At the hybrid DFT (HSE06) level, Lu$_{14}$ZrTe$_{18}$ (P1) shows a computed band gap of 0.00 eV.

According to DFT (r2SCAN), Ti$_2$CuAuSi$_2$ (P$\bar{4}$m2) has a net magnetic moment of 0.00 μB per atom.

According to DFT (r2SCAN), Sr$_8$Ru$_{15}$P$_{16}$ (P$\bar{4}$m2) has a shear modulus of 49 GPa and a Young's modulus of 124 GPa.

According to r²SCAN+rVV10, La2SbF3 (P-3m1) has a volume of 19.2 Å³ per atom.

According to r²SCAN+U, Ca$_7$LaCr$_7$SiO$_{32}$ (I222) has a formation energy of -2.53 eV per atom.

According to DFT (r2SCAN), Sc$_6$Ti$_{20}$WC$_{26}$ (Imm2) (remark: the magnetic order is undecided) has a net magnetic moment of 0.02 μB per atom.

According to DFT (r2SCAN), the (100) surface of C15 HfW$_2$ has a surface energy of 3.48 J/m².

According to DFT (r2SCAN), Ir2BeAl (P4/mmm) (no spin) has a formation energy of -0.85 eV per atom.

At the HSEsol level, BaSr(CN$_2$)$_2$ (R$\bar{3}$m) shows a computed least direct gap of 4.16 eV, a computed band gap with spin-orbit coupling of 4.13 eV, a density of 3.46 g/cm³ and an energy above competing phases of 17 meV/atom.

According to DFT (r2SCAN), HfTaC$_2$ (P4/nmm) has a net magnetic moment of 0.00 μB per atom.

At the RPA, on RPBE's structures level, the (110) surface of NiRhBi$_4$ (P2/m) (sites: 2) shows an adsorption energy of OH in the RPA of 0.55 eV.

According to DFT (r2SCAN), PmAlO$_3$ (R$\bar{3}$c) has a volume of 10.5 Å³ per atom.

According to hybrid DFT (HSE06), Cu$_3$Mg$_5$CoO$_9$ (P$\bar{1}$) has a net magnetic moment of 0.00 μB per atom.

At the r²SCAN+rVV10 level, NiSc$_2$RuTe$_2$ (I$\bar{4}$2d) shows a density of 7.17 g/cm³, an energy above competing phases of 86 meV/atom and a cohesive energy of 5.06 eV/atom.

At the DFT (r2SCAN) level, magnesium orthosilicate (Mg$_2$SiO$_4$) (R$\bar{3}$) shows a density of 2.68 g/cm³ and a cohesive energy of 5.81 eV/atom. In experiments on Mg2SiO4 (olivine, Pnma), the density is 3.22 g/cm³.

At the r²SCAN+U level, Sr$_2$FeTiO$_6$ (P4/mmm) shows a largest atomic moment of 3.48 μB, a magnetisation of 0.40 T, a size of the spin polarisation at Fermi level of 100 % and a lead of parallel spins over the best other order of 25 meV per magnetic atom.

According to RPBE, the (111) surface of NiPd$_7$ (Fm$\bar{3}$m) has an adsorption energy of H by RPBE of -0.42 eV, an adsorption energy of OH by RPBE of 0.48 eV and an adsorption energy of H less that of OH by RPBE of -0.90 eV.

At the r²SCAN+rVV10 level, Hf$_2$O$_2$SeS (P4mm) shows a shear modulus of 92 GPa and a Young's modulus of 233 GPa.

At the DFT (r2SCAN) level, the (101) surface of FePt$_2$ (I4/mmm) shows a work function of 4.56 eV.

At the DFT (r2SCAN) level, the (012) surface of Zr$_2$Fe$_2$GeSi (Pmma) shows a work function of 3.39 eV.

At the DFT-PBEsol level, Y$_6$Zr$_{21}$C$_{26}$ (Fm$\bar{3}$m) shows a density of 6.41 g/cm³, an energy above competing phases of 60 meV/atom and a states at Fermi level of 0.24 per eV per atom.

According to DFT (r2SCAN), hexagonal Co3CeB2 (P6/mmm) has a shear modulus of 125 GPa and a Young's modulus of 311 GPa.

According to DFT (r2SCAN), WPt$_3$ (Cm) has a bulk modulus of 301 GPa.

At the DFT (r2SCAN) level, cubic cesium lead chloride (Pm$\bar{3}$m) shows a density of 4.06 g/cm³, an energy above competing phases of 14 meV/atom and a cohesive energy of 3.25 eV/atom. When CsPbCl3 (Pm-3m) is measured, the density is 4.168 g/cm³ (cubic perovskite, 323 K, X-ray).

According to DFT (r2SCAN), the (310) surface of half-Heusler LiGaSn (F-43m) has a work function of 3.84 eV.

According to r²SCAN+rVV10, the (111) surface of Au$_3$VTe$_4$ (P$\bar{4}$3m) (remark: may be polar) has a surface energy of 0.45 J/m².

At the DFT (r2SCAN) level, Nb$_2$MnCo$_5$B$_2$ (P4/mbm) shows a shear modulus of 139 GPa and a Young's modulus of 348 GPa.

At the DFT (r2SCAN) level, the (10$\bar{1}$0) surface of SrSn$_3$O$_4$ (P$\bar{6}$2c) shows a surface energy of 0.41 J/m².

According to DFT (r2SCAN), GaSiCN (P3m1) has a computed band gap of 3.33 eV.

At the r²SCAN+rVV10 level, InTiTe$_2$ (R$\bar{3}$m) shows a formation energy of -0.57 eV per atom.

According to DFT (r2SCAN), GaAlSb$_2$ (Pmm2) has a volume of 29.2 Å³ per atom.

At the r²SCAN+rVV10 level, the (201) surface of Sc$_3$TaN$_4$ (Cmmm) shows a work function of 2.19 eV.